crystal; space group; method; remark; result
Hf2Pd2InBi; I-42d; r²SCAN; -; "number of electrons in occupied 5p states per In atom 2.6; occupied In 5p band center relative to the valence band maximum -2.23 eV; number of electrons in occupied 6s states per Bi atom 1.6; occupied Bi 6s band center relative to the valence band maximum -11.83 eV; number of electrons in occupied 6p states per Bi atom 3.6; occupied Bi 6p band center relative to the valence band maximum -3.52 eV"
C7H2Br2FN; P21/c; r2SCAN + SOC; -; "VB spin splitting 0.00 meV; valence-band spin-splitting constant 0.00 eV Å; CB spin splitting 0.00 meV; conduction-band spin-splitting constant α 0.00 eV Å"
Rb2S2SeZr; Cmcm, #63; r2SCAN+rVV10; -; bulk modulus K 26 GPa
CoH2Br2; C2/m; r2SCAN+U+rVV10; -; "electron effective mass along [100] 9.0 m0; electron effective mass me* along the b direction 9.0 m0"
B3CoTa; Cmcm, #63; r²SCAN; -; "stiffness coefficient c11 539 GPa; stiffness coefficient c12 174 GPa; stiffness coefficient c13 179 GPa; stiffness coefficient c22 669 GPa; stiffness coefficient c23 145 GPa; stiffness coefficient c33 628 GPa"
Fe(H2PO4)2·2H2O; P21/c, #14; r2SCAN+U+rVV10; -; stiffness coefficient c46 -4.1 GPa
Bi2Cs2Zr; Ibam, #72; r2SCAN+rVV10; -; "average Bader volume per Cs atom 45.4 Å³; average Bader volume per Zr atom 20.1 Å³; average Bader volume per Bi atom 64.4 Å³"
MoSbTi2; P4/mmm, #123; r²SCAN; metallic, and in good metals electrons carry most of the heat; "carrier thermal conductivity at 300 K according to the Wiedemann–Franz law 23 W/m·K; ratio of bulk modulus to shear modulus 2.22; longitudinal elastic wave velocity (vl) 5.70 km/s; sound velocity vT (shear mode) 3.02 km/s; mean sound velocity vm 3.38 km/s; Debye temperature θD 389 K; minimum phonon thermal conductivity 0.98 W/m·K"